With rev-vdW-DF2, we obtain for CoH* + H* -> Co* + H2* on cobalt(0001) (remark: the saddle is only one stage's, and another may be higher; DFT didn't follow the whole path) a d_TS(Co-H), breaking bond of 1.52 Å, a r‡(H–H), forming bond of 1.53 Å, an absolute value of the transition-state imaginary frequency, frozen slab of 399 cm-1, a q_Bader(ads) at the TS of -0.04 e and a zero-point energy correction to the forward activation energy of -0.04 eV.